Crystal  Symmetry  Functional  Result
Nb2Ta15Ti2Bi5O54(20-1) surface  #1  r²SCAN  surface energy 0.84 J m-2
PaAlBr6Cl2  #5  HSE  calculated E_gap 3.27 eV